DFT results

- Ba<sub>2</sub>Sr<sub>4</sub>Bi<sub>3</sub>O<sub>2</sub> in I4/mmm: MACE-MPA-0 (machine-learned potential) lowest optical-branch frequency at the BZ center (negative for an imaginary mode) 32.49 1/cm
- NbMoS<sub>2</sub>Se<sub>2</sub> in Pmm2: r2SCAN+D3(BJ) length of lattice vector a 3.321 Å, unit-cell parameter b 12.51 Å, c lattice constant 5.748 Å
- Ni12AgSn3 in P4/mmm: GGA-PBEsol B<sub>0</sub> 190 GPa
- (10-11) Sc<sub>4</sub>HfAl<sub>2</sub> surface in R-3m, thickness t = 12.3 Å: r²SCAN N(E) within ~0.2 eV of E<sub>F</sub> 1.034 states/eV per atom